compound & symmetry & case & method & remark & result \\
\hline
Ru2Ge3 & P-4c2 & - & PBEsol & - & electron effective mass 1.91 electron masses \\
HfPt4Se10 & P-3m1 & - & HSE06+D3(BJ) & - & density of states within about 0.4 eV of the Fermi level 0.084 states/eV per atom \\
rhombohedral Li$_{2}$PdTeO$_{6}$ & R3, No. 146 & $\mathrm{Te_{Pd}}^{0}$ defect, 40-atom supercell & HSE06 & - & mean outward shift of the defect site's first shell of neighbours 0.127 Å; largest shift of a host atom 0.384 Å \\
marcasite-type OsTe$_{2}$ & - & (010) surface plane, 16.0 Å thin film & r2SCAN & - & electron affinity 4.81 eV \\
orthorhombic HfZrO$_{4}$ & Pmn2$_{1}$, No. 31 & - & MACE-MPA-0 (machine-learned potential) & - & energy of mixing from HfO2 and ZrO2 in the Pnma structure -0.590 meV/atom \\
monoclinic NbW$_{2}$AlN$_{4}$ & Pm, No. 6 & $\mathrm{v_{N}}^{0}$ defect (site 1 of 4), 32-atom supercell & r2SCAN & - & mean outward shift of the defect site's first shell of neighbours 0.046 Å; largest shift of a host atom 0.305 Å \\
hexagonal MgHgI$_{2}$ & P6$_{3}$/mmc, No. 194 & - & PBEsol & - & mean electronic relative permittivity 3.853; long-wavelength refractive index (mean over directions) 1.963 \\
ZrNiSi2 & Cmcm & (001) surface, 9.6 Å film & SevenNet-l3i5 (machine-learned potential) & - & surface energy 1.35 J/m² \\
orthorhombic Sc$_{3}$InAl$_{2}$N$_{6}$ & Pmmm, No. 47 & $\mathrm{Ge_{Al}}$ defect, 1 out of 8 & r2SCAN & - & lattice constant a 3.098 Å; lattice constant b 4.441 Å; lattice constant c 9.377 Å; mean distance from the doped site to its 6 nearest neighbours 2.217 Å; change in volume per atom 0.957 % \\
monoclinic Hf$_{4}$VS$_{8}$Se$_{2}$ & Cm, No. 8 & freestanding sheet, 2-layer & HISS & - & magnetic moment 0.07 μB per atom \\
hexagonal SrPdTe & P$\bar{6}$m2, No. 187 & $\mathrm{v_{Te}}^{0}$ defect (site 2 of 2), 36-site supercell, all Δμ = 0 relative to the elemental phases & r2SCAN+SOC & doubtful: it includes the strain energy of another functional's geometry & formation energy 3.34 eV \\
BaIrNiZn & R3m & - & PBEsol & - & density of states within about 0.2 eV of the Fermi level 0.559 states/eV per atom; mean Fermi velocity 3.632 10⁵ m/s; shear modulus (Hill average) 25.86 GPa; Young's modulus (Hill average) 70.00 GPa; elastic constant C11 186.9 GPa; elastic constant C12 85.89 GPa \\
tetragonal YAu$_{2}$Ga$_{2}$ & P4/nmm, No. 129 & - & MS1 & doubtful: it includes the strain energy of another functional's geometry & formation energy -0.78 eV per atom \\
Ti2ZrMoC4 & R3m & - & r2SCAN & - & formation energy -0.78 eV per atom \\
orthorhombic Rh$_{4}$Cu$_{3}$Ag$_{2}$ & Imm2, No. 44 & - & r2SCAN & - & density of states within about 0.4 eV of the Fermi level 1.099 states/eV per atom; energy of mixing from Rh4Cu5 and Rh4Ag5 in the I4/mmm structure 33.40 meV/atom \\
MgCd2Zn2S5 & Cm & - & HSE06 & - & formation energy -1.01 eV per atom \\